DFT results

Within PET-OMAD-S (machine-learned potential), In8Se (I4/mmm) is found to have a heat of formation of -0.04 eV per atom.
Sc2BiO2 (I4/mmm) was studied in MS-B86bl (remark: doubtful: it includes the strain energy of another functional's geometry), where its heat of formation equals -2.50 eV per atom.